According to PBEsol, a Mo-on-Mn substitution in cubic TiMnRuAl in F-43m, No. 216 (1 in every 8 substituted) (remark: doubtful) has a net magnetic moment of the simulation cell (spin only) of 16.23 μ_B.

At the mBJ level, a Bi-on-Si substitution in beta-cristobalite silicon(IV) oxide in I-42d, No. 122 (Bi doping level: 12.5%) shows a net magnetic moment of the simulation cell (spin only) of 1 μ_B and a largest on-site spin moment of 0.193 μ_B.

At the vdW-DF2 level, a Pt-on-Li substitution in hexagonal RbLiCrO4 in P6_3, No. 173 (1 in every 6 substituted) shows a net magnetic moment of the simulation cell (spin only) of 1.002 μ_B and a largest on-site spin moment of 0.849 μ_B.

At the PBEsol level, a neutral vacant Cl site in orthorhombic Cs2AgCl in Cmcm, No. 63 (40 atoms/cell) shows a net magnetic moment of the simulation cell (spin only) of 0.960 μ_B and a largest on-site spin moment of 0.026 μ_B.

According to HSE06, neutral interstitial F in tetragonal Hg2Zn2Se3Te in P-4m2, No. 115 (32 atoms/cell) (remark: doubtful) has a net magnetic moment of the simulation cell (spin only) of 1 μ_B.

According to PBEsol, an Al-on-Ge substitution in monoclinic TiGeN2O in Cc, No. 9 (1 in every 6 substituted) (remark: doubtful: the moment doesn't fit the electron count, so bands are partly filled on this k-mesh) has a net magnetic moment of the simulation cell (spin only) of 0.778 μ_B and a largest on-site spin moment of 0.097 μ_B.

At the PBEsol level, a Ge-on-Ga substitution (next to 5 Ga) in tetragonal CePdGa6 in P4/mmm, No. 123 (1 in every 24 substituted) (remark: doubtful: the cells may be in different spin or electronic states, so their differences needn't come from the stated change) shows a net magnetic moment of the simulation cell (spin only) of 1.758 μ_B.

At the rev-vdW-DF2 level, a Bi-on-Si substitution in orthorhombic zinc metasilicate in Ibam, No. 72 (1 in every 8 substituted) shows a net magnetic moment of the simulation cell (spin only) of 1 μ_B and a largest on-site spin moment of 0.191 μ_B.

At the r2SCAN+D3(BJ) level, a neutral vacant N site (site 5 of 6) in orthorhombic GaAl5N6 in Amm2, No. 38 (48 atoms/cell) shows a net magnetic moment of the simulation cell (spin only) of 1 μ_B and a largest on-site spin moment of 0.051 μ_B.

At the r2SCAN level, V substituting for Sn in MgSnN2 in Pna21 (1 in 8) shows a net magnetic moment of the simulation cell (spin only) of 0.926 μ_B and a largest on-site spin moment of 0.737 μ_B.

According to r2SCAN+rVV10, a neutral Li interstitial in FeSO4 in Pnma (48-atom cell) has a net magnetic moment of the simulation cell (spin only) of 31 μ_B and a largest on-site spin moment of 3.444 μ_B.

According to r2SCAN, a Cu-on-Fe substitution in β-FeB4O7 (1 in every 4 substituted) has a net magnetic moment of the simulation cell (spin only) of 13 μ_B and a largest on-site spin moment of 3.608 μ_B.

According to r2SCAN+D3(BJ)-ATM, P substituting for S in CsAu3S2 in P-3m1 (1 in 12) (remark: doubtful: it relaxed to a cell whose proportions differ from the given one's by over 8%) has a net magnetic moment of the simulation cell (spin only) of 1 μ_B and a largest on-site spin moment of 0.289 μ_B.

According to r2SCAN, a Si-on-Mo substitution (4-fold site) in β′-molybdic anhydride (1 in every 8 substituted) has a net magnetic moment of the simulation cell (spin only) of 2 μ_B and a largest on-site spin moment of 0.747 μ_B.

At the r2SCAN level, a Te-on-Br substitution in monoclinic Ba2HgO2Br2 in C2/m, No. 12 (1 in every 8 substituted) shows a net magnetic moment of the simulation cell (spin only) of 1 μ_B and a largest on-site spin moment of 0.599 μ_B.

At the PBEsol+U level, a Fe-on-Zn substitution in stannite CZGeSe (1 in every 4 substituted) shows a net magnetic moment of the simulation cell (spin only) of 4 μ_B and a largest on-site spin moment of 3.627 μ_B.

According to r2SCAN+rVV10, a Ga-on-W substitution in cubic tungstia in Pm-3m, No. 221 (1 in every 8 substituted) (remark: doubtful) has a net magnetic moment of the simulation cell (spin only) of 3 μ_B and a largest on-site spin moment of 0.301 μ_B.

At the LDA level, an Ag-on-Zn substitution in lithium niobate-type zinc metagermanate (1 in every 14 substituted) shows a net magnetic moment of the simulation cell (spin only) of 1 μ_B and a largest on-site spin moment of 0.396 μ_B.

According to r2SCAN, a Hg-on-Au substitution in orthorhombic FrAuSe in Cmcm, No. 63 (Hg doping level: 12.5%) has a net magnetic moment of the simulation cell (spin only) of 1 μ_B and a largest on-site spin moment of 0.216 μ_B.

At the r2SCAN+rVV10 level, a Cd-on-vanadium substitution in monoclinic CaV2O5 in P2_1/m, No. 11 (1 in every 8 substituted) shows a net magnetic moment of the simulation cell (spin only) of 1 μ_B and a largest on-site spin moment of 0.748 μ_B.

According to PBEsol, a neutral vacant vanadium site in tetragonal AgVF6 in P4_2/mcm, No. 132 (32 atoms/cell) (remark: doubtful: the moment doesn't fit the electron count, so bands are partly filled on this k-mesh) has a net magnetic moment of the simulation cell (spin only) of 1.133 μ_B and a largest on-site spin moment of 0.324 μ_B.

According to HSE06, a Ru-on-Ir substitution in rhombohedral LiSr3IrO6 in R-3c, No. 167 (1 in every 4 substituted) (remark: doubtful) has a net magnetic moment of the simulation cell (spin only) of 2.999 μ_B and a largest on-site spin moment of 1.247 μ_B.

At the AM05 level, a Pd-on-Cu substitution in chalcopyrite CuBSe2 in I-42d, No. 122 (Pd doping level: 25%) (remark: doubtful) shows a net magnetic moment of the simulation cell (spin only) of 0.001 μ_B and a largest on-site spin moment of 0.000 μ_B.

According to GAM, Si substituting for Sb in FrMnSb in P4/nmm (1 in 8) has a net magnetic moment of the simulation cell (spin only) of 0.986 μ_B and a largest on-site spin moment of 4.198 μ_B.

According to SOGGA, Cr substituting for Te in α-TeO2 in P41212 (1 in 8) has a net magnetic moment of the simulation cell (spin only) of 2.001 μ_B and a largest on-site spin moment of 1.713 μ_B.

At the AK13 level, an Al-on-B substitution in rhombohedral MnB2TiO6 in R-3, No. 148 (Al doping level: 7.14%) shows a net magnetic moment of the simulation cell (spin only) of 35 μ_B and a largest on-site spin moment of 4.663 μ_B.

At the optPBE-vdW level, a Hg-on-In substitution in pyrochlore indium pyrosilicate (1 in every 8 substituted) shows a net magnetic moment of the simulation cell (spin only) of 0.999 μ_B and a largest on-site spin moment of 0.103 μ_B.

According to r2SCAN, a neutral vacant Al site in rhombohedral InGa2AlO6 in R-3, No. 148 (40 atoms/cell) has a net magnetic moment of the simulation cell (spin only) of 3 μ_B and a largest on-site spin moment of 0.315 μ_B.

According to r2SCAN+D3(BJ)-ATM, a Sn-on-In substitution in tetragonal indium orthophosphate in I4_1/amd, No. 141 (1 in every 6 substituted) (remark: doubtful: the moment doesn't fit the electron count, so bands are partly filled on this k-mesh) has a net magnetic moment of the simulation cell (spin only) of 0.778 μ_B and a largest on-site spin moment of 0.273 μ_B.

At the r2SCAN level, a neutral vacant Cu site in monoclinic LaCuO3 in P2_1/c, No. 14 (40 atoms/cell) shows a net magnetic moment of the simulation cell (spin only) of 3 μ_B and a largest on-site spin moment of 0.789 μ_B.

At the BEEF-vdW level, a Sb-on-Se substitution (site 2 of 2) in monoclinic Mg2SeTe in Cm, No. 8 (1 in every 12 substituted) shows a net magnetic moment of the simulation cell (spin only) of 1 μ_B and a largest on-site spin moment of 0.250 μ_B.

According to vdW-DF-cx, a Ge-on-Te substitution in NiAs-type magnesium telluride in P6_3/mmc, No. 194 (Ge doping level: 4.17%) has a net magnetic moment of the simulation cell (spin only) of 2 μ_B and a largest on-site spin moment of 0.851 μ_B.